Simulation summary

Calculations on Si on In's site next to interstitial O in bixbyite In2O3 (Ia-3) (charge +1, on the In site with 6 O at 2.13 to 2.23 Å, atom: In with 6 O at 2.11 to 2.51 Å, 3.2 Å from the defect) with r2SCAN ΔSCF (remark: such values missed their lab check, which had only other elements) yield a core-level In 3d binding-energy shift (relative to the same site in the perfect crystal) of 0.47 eV, a core-level In 3d binding-energy shift (relative to the mean over In's sites in the perfect crystal) of 0.49 eV, an initial-state part of the In 3d shift (relative to the same site in the perfect crystal) of 0.49 eV and a final-state (screening) part of the In 3d shift (relative to the same site in the perfect crystal) of -0.02 eV.
With LAK on r2SCAN geometries, we obtain for an H atom (neighbours Zn at 1.71 Å (which has 3 O), In at 1.94 Å (5 O); nearest O at 2.67 and 2.74 Å) at interstitial H (charge -1; as H on metal; nearest metals Zn at 1.7 Å, In at 1.9 Å, Ga at 2.9 Å, In at 3.1 Å and Ga at 3.5 Å) in amorphous InGaZnO4 (cooled at 270 K/ps) (remark: such values missed their lab check, which had only other elements; a learned potential made the glass; usually not the lowest form at this charge; includes a lasting rearrangement of the glass) a quadrupole coupling C_Q of ²H of 0.051 MHz and a field-gradient asymmetry η of 0.47.